optB88-vdW predicts that 2H-Si$_{0.5}$Ge$_{0.5}$(10-10) (d$_{slab}$ = 10.2 Å, hydrogen termination) (remark: doubtful: it includes the strain energy of another functional's geometry) has a surface energy relative to the bulk and H2 molecules of 0.354 J/m². rSCAN predicts that 4H-germanium(0001) (d$_{slab}$ = 20.0 Å, hydrogen termination) (remark: doubtful: it includes the strain energy of another functional's geometry) has a surface energy relative to the bulk and H2 molecules of 0.265 J/m².